RPBE//rev-vdW-DF2 run on elementary step BHCl2* + * → BCl2* + H* on Ir(111) (remark: not checked against measurements) finished: Δ_rE for separately adsorbed species = -0.78 eV
RPBE//rev-vdW-DF2 run on loss of one Br atom from adsorbed Ti(NH)Br3 to the N/Ti-terminated TiN(100) surface, leaving Ti(NH)Br2* and Br* (remark: this method puts whole depositions too far uphill) finished: Δ_rE for separately adsorbed species = 0.19 eV
RPBE//rev-vdW-DF2 run on CH3OH* fragmentation step giving CH3* + OH* on an Rh(111) slab (remark: not checked against measurements) finished: Δ_rE for separately adsorbed species = 0.23 eV
HSE06-D3(BJ)//r2SCAN+rVV10 run on Si(111) with a full layer of Br, one on each top Si atom, etch step (*Si)3SiBr + Br2(g) → (*Si)2SiBr2 + *SiBr (Br2 breaking the Si-Si back bond), 1.15 nm² slab cell (remark: not checked against measurements; an adsorbed atom ends beneath the surface) finished: lowest reaction energy found among the sites, separated reactants to product = 2.82 eV
rev-vdW-DF2 run on decomposition of adsorbed CH2C to adsorbed CH2 and adsorbed atomic carbon on the Co(0001) surface (remark: not checked against measurements) finished: Δ_rE for separately adsorbed species = 0.66 eV
rev-vdW-DF2//r2SCAN+rVV10 run on clean W(110), reaction F* + BF2* → BF3 (ligand's removal by a reducing agent's fragment; following BF3 → BF2* + F*; the grafted B is bonded to two W of the surface), in-plane supercell area 1.13 nm² (remark: not checked against measurements) finished: ΔE_rxn (separated products) = 0.51 eV, reaction energy to the adsorbed products, before desorption = -0.10 eV, E_des of the gaseous product = 0.61 eV
r2SCAN+rVV10 run on a-Al2O3 (7.2 OH/nm²), reaction O-H* + Mo(NMe2)4 → O-Mo(NMe2)3* + HNMe2 (Mo(NMe2)4 = tetrakis(dimethylamido)molybdenum), in-plane cell area 1.11 nm² (remark: not checked against measurements; one patch of a glass that a learned potential made; the slab has a lower form) finished: net reaction energy with reactants and products at infinite separation = -0.84 eV, net reaction energy with reactants and products at infinite separation and the surface annealed = -1.42 eV
RPBE//r2SCAN+rVV10 run on clean Mo(110), reaction BuPO3H2 → O2P(OH)Bu* + H* (by O-H scission; BuPO3H2 = butylphosphonic acid), in-plane cell area 1.12 nm² (remark: not checked against measurements) finished: adsorbed-product state energy with respect to the isolated reactants (with annealing of the surface) = -1.86 eV
r2SCAN+rVV10//rev-vdW-DF2 run on Ru(cyclo-C(CH2)CHCHCHCH)* → Ru* + cyclo-C(CH2)CHCHCHCH* on Ru(0001) (remark: this method puts whole depositions too far uphill) finished: Δ_rE for separately adsorbed species = -0.44 eV
rev-vdW-DF2 run on the reaction CO2* → CO* + O* on Si-terminated CoSi2(111) precovered with 3.6 CO per nm², 1.12 nm² cell (remark: not checked against measurements) finished: Δ_rE for separately adsorbed species = 0.58 eV
optB88-vdW//rev-vdW-DF2 run on the reaction AlH(N(CH3)2)2* → Al(N(CH3)2)2* + H* on Al-terminated Al3Ti(110) (remark: this method puts whole depositions too far uphill) finished: Δ_rE for separately adsorbed species = 0.16 eV
ωB97M-V//r2SCAN+rVV10 run on amorphous WO3, OH coverage 4.1 nm⁻² (native WOx model), reaction O-H* + MoOCl4 → O-MoOCl3* + HCl, in-plane cell area 1.46 nm² (remark: not checked against measurements; one patch of a glass that a learned potential made) finished: reaction energy from the separated reactants to the adsorbed products = -0.57 eV, net reaction energy with reactants and products at infinite separation = -0.42 eV, product desorption energy = 0.15 eV
rev-vdW-DF2//r2SCAN+rVV10 run on SiOCH, modeled as methylated amorphous SiO2 with 2.8 Si-CH3 and 1.4 OH per nm², reaction O-H* + Si(OH)(OtBu)3 → O-Si(OtBu)3* + H2O (Si(OH)(OtBu)3 = tris(tert-butoxy)(hydroxy)silane), in-plane cell area 1.45 nm² (remark: not checked against measurements; one patch of a glass that a learned potential made; the slab may have a lower form) finished: reaction energy from the separated reactants to the adsorbed products = -0.88 eV, net reaction energy with reactants and products at infinite separation = -0.60 eV, product desorption energy = 0.28 eV
HSE06-D3(BJ)//r2SCAN+rVV10 run on a-HfO2 (6.7 OH/nm²), reaction O-H* + HfCp(NMe2)3 → O-Hf(C5H5)(NMe2)2* + HNMe2 (HfCp(NMe2)3 = (cyclopentadienyl)tris(dimethylamido)hafnium) at a full inhibitor layer of butylamine (bound by BuNH2 + OH* → C4H10N* + H2O; 4.2 per nm²), less one molecule per cell,, in-plane cell area 1.19 nm² (remark: not checked against measurements; a surface atom is drawn up, over an unknown barrier; one patch of a glass that a learned potential made) finished: reaction energy from the separated reactants to the adsorbed products = -0.05 eV
rev-vdW-DF2 run on dissociation of adsorbed SiF2 into adsorbed SiF and F on Ni/Si-terminated NiSi(010) (b < a < c setting) (remark: not checked against measurements) finished: Δ_rE for separately adsorbed species = -0.41 eV
optB88-vdW//r2SCAN+rVV10 run on AlN(0001) with θ(NH2) = 0.75 and θ(NH3) = 0.25 per top-layer Al atom, reaction N-H* + MoOCl4 → N-MoOCl3* + HCl, in-plane cell area 1.00 nm² (remark: not checked against measurements; other bonds change too; the adsorbed by-product has given its proton to another atom; the polar slab has an unscreened field) finished: reaction energy from the separated reactants to the adsorbed products = -1.14 eV, product desorption energy = 0.47 eV
r2SCAN on r2SCAN+rVV10 geometries run on Si-rich hydrogenated amorphous silicon nitride (a-SiN:H, 13 at.% H, Si52N56H16 supercell), reaction Si-H + H2O → Si-OH + H2 of one molecule with one Si-H bond, at one 1.49 Å bond picked as typical, with the attacked Si bonded to 1 H, 1 N and 2 Si, and the leaving H to 1 Si (remark: the same calculation in r2SCAN+rVV10 missed its lab check on reaction energies; the glass is a bond-switching model) finished: ΔE_rxn (vs. free molecule + empty glass, by-product removed to the gas phase, negative = favourable) = -0.91 eV
r2SCAN+rVV10 run on clean Si(001)-2x1, reaction SiCl2(g) → SiCl2* (addition to dangling bonds; the Si atom bridges the two sites) at neighbouring atoms of two dimers in one row (bare Ge and bare Ge), in-plane supercell area 2.36 nm² (remark: not checked against measurements; a state with two lone dangling bonds may have a lower, spin-polarized form) finished: ΔE_rxn from the separated reactants to the product = -2.39 eV
optB88-vdW//r2SCAN+rVV10 run on clean Cu(111), reaction Hf(NO3)4 → HfN4O12* (with its ring open), in-plane cell area 0.88 nm² (remark: not checked against measurements) finished: adsorbed-product state energy with respect to the isolated reactants (with annealing of the surface) = -3.04 eV
rev-vdW-DF2 run on loss of one I atom from adsorbed AlHI2 to the Al/Co-terminated CoAl(110) surface, leaving AlHI* and I* (remark: this method puts whole depositions too far uphill; an adsorbate has partly split) finished: Δ_rE for separately adsorbed species = -0.42 eV
optB88-vdW//rev-vdW-DF2 run on the reaction AlH(CH3)2* → AlH(CH3)* + CH3* on Al-terminated RuAl(100) (remark: this method puts whole depositions too far uphill) finished: Δ_rE for separately adsorbed species = 0.45 eV
r2SCAN+rVV10//rev-vdW-DF2 run on cyclo[CH(SiI)CHCHCHCH]* → Cp* + SiI* (* = adsorbed) on Si-terminated tetragonal MoSi2(112) (remark: not checked against measurements; the surface itself rearranges) finished: Δ_rE for separately adsorbed species = 0.49 eV
RPBE//rev-vdW-DF2 run on elementary step SiCl2N(C(CH3)(NCH3))(CH3)* → SiClN(C(CH3)(NCH3))(CH3)* + Cl* on CoSi(100) with mixed Co/Si termination (remark: not checked against measurements) finished: Δ_rE for separately adsorbed species = 0.46 eV
rev-vdW-DF2 on r2SCAN+rVV10 geometries run on amorphous SiC:H dielectric whose H atomic fraction is 42% (represented by Si40C44H60), reaction Si-CH3 + HF → Si-F + CH4 of one molecule with one Si-CH3 bond, attack at Si in 4-fold C coordination, breaking a typical 1.86 Å bond to C, which has 3 H and 1 Si nearest neighbors and bond angles of 107°, 113° and 114° with that bond (remark: the same calculation in r2SCAN+rVV10 missed its lab check on reaction energies; the glass is a bond-switching model) finished: ΔE_rxn (vs. free molecule + empty glass, by-product removed to the gas phase, negative = favourable) = -1.51 eV
PBE0-D3(BJ) on r2SCAN+rVV10 geometries run on MgSiO3 in non-crystalline form, reaction Si-O + NH3 → Si-NH2 + H-O of one molecule with one Si-O bond, one site chosen for a low-lying TS, bond length 1.65 Å, attacked Si neighbors: 4 O, leaving O neighbors: 1 Si + 2 Mg, angles to the bond: 93°, 113° (remark: the same calculation in r2SCAN+rVV10 missed its lab check on reaction energies; a learned potential made the glass; other bonds change too; the search is unsure in glasses with a metal) finished: reaction energy ΔE referenced to the isolated molecule and the bare glass, negative if favorable = 0.31 eV
rev-vdW-DF2 run on Si* + WO2Cl2* → SiCl* + WO2Cl* on Si-terminated tetragonal WSi2(112) (remark: this method puts whole depositions too far uphill) finished: Δ_rE for separately adsorbed species = -0.27 eV
optB88-vdW//rev-vdW-DF2 run on the reaction AlH2(iPr-amd)* → AlH(iPr-amd)* + H* on Al/Ni-terminated NiAl(110), iPr-amd: N,N'-diisopropylacetamidinate (remark: this method puts whole depositions too far uphill) finished: Δ_rE for separately adsorbed species = -0.14 eV
ωB97M-V//r2SCAN+rVV10 run on amorphous Si3N4, surface groups: 4.3 NH2/nm² + 4.3 NH/nm², reaction NH2* + OctPO3H2 → C8H18O3P* + NH3 (OctPO3H2 = octylphosphonic acid), in-plane cell area 2.33 nm² (remark: not checked against measurements; its edge-sharing tetrahedra may be unusually reactive; one patch of a glass that a learned potential made; other bonds change too; the slab has a lower form) finished: reaction energy from the separated reactants to the adsorbed products = -2.18 eV, net reaction energy with reactants and products at infinite separation = -1.42 eV, product desorption energy = 0.75 eV
RPBE//rev-vdW-DF2 run on the reaction CH2NH2* → CHNH2* + H* on Si-terminated MnP-type RhSi(011) (axes b < a < c) (remark: not checked against measurements) finished: Δ_rE for separately adsorbed species = 0.35 eV
rev-vdW-DF2//r2SCAN+rVV10 run on disordered RuO2 layer on Ru(0001), with 3.8 OH per nm² (a model of ruthenium's native oxide), reaction [C2H3O2]* + Hf(NMe2)4 → NMe2* + [C2H3O2]Hf(NMe2)3* (Hf(NMe2)4 = tetrakis(dimethylamido)hafnium) at a full inhibitor layer of acetic acid (bound by AcOH + OH* → C2H3O2* + H2O; 3.8 per nm²), 1.57 nm² cell (remark: not checked against measurements; its electronic state is in doubt; one patch of a glass that a learned potential made; other bonds change too) finished: reaction energy from the separated reactants to the adsorbed products = -1.28 eV
rev-vdW-DF2 run on splitting of Al(C2H5)(CH3)* into Al(C2H5)* and CH3* on the Al3Ta(110) surface with aluminum as the outermost layer (remark: this method puts whole depositions too far uphill) finished: Δ_rE for separately adsorbed species = 0.28 eV
RPBE//rev-vdW-DF2 run on reaction Al(acac)I2* → AlI2* + acac* on Al-terminated θ-CuAl2(001), acac: acetylacetonate (remark: this method puts whole depositions too far uphill; an adsorbate has partly split; the surface itself rearranges) finished: Δ_rE for separately adsorbed species = 0.01 eV